1. clean GaP(110), neutral Al atom on Ga's site, 1.25 nm² cell: ωB97M-V//r2SCAN+rVV10 (remark: r2SCAN+rVV10 missed its lab check) surface segregation energy referenced to layer 6, negative if favored 0.20 eV, ΔE_seg from layer 6 to layer 2, negative when the atom prefers layer 2 -0.05 eV, segregation energy from the sixth atomic layer to the third atomic layer, negative if favourable 0.00 eV, segregation energy from the sixth to the fourth atomic layer, negative if favourable 0.00 eV
2. adsorbate-free AlAs(110), neutral Ga atom on Al's site, A = 1.36 nm² per surface cell: r2SCAN+rVV10 (remark: this method missed its lab check) surface segregation energy referenced to layer 6, negative if favored -0.20 eV, ΔE_seg from layer 6 to layer 2, negative when the atom prefers layer 2 0.03 eV, segregation energy from the sixth atomic layer to the third atomic layer, negative if favourable -0.01 eV, segregation energy from the sixth to the fourth atomic layer, negative if favourable 0.00 eV
3. adsorbate-free InP(110), neutral Bi atom on P's site, A = 1.47 nm² per surface cell: HSE06-D3(BJ)//r2SCAN+rVV10 (remark: r2SCAN+rVV10 missed its lab check) surface segregation energy referenced to layer 6, negative if favored -1.01 eV, ΔE_seg from layer 6 to layer 2, negative when the atom prefers layer 2 -0.11 eV, segregation energy from the sixth atomic layer to the third atomic layer, negative if favourable -0.16 eV, segregation energy from the sixth to the fourth atomic layer, negative if favourable -0.03 eV
4. clean GaAs(110), neutral B atom on Ga's site, 1.35 nm² cell: r2SCAN+rVV10 (remark: this method missed its lab check) surface segregation energy referenced to layer 6, negative if favored -0.10 eV, ΔE_seg from layer 6 to layer 2, negative when the atom prefers layer 2 -0.09 eV, segregation energy from the sixth atomic layer to the third atomic layer, negative if favourable -0.05 eV, segregation energy from the sixth to the fourth atomic layer, negative if favourable -0.02 eV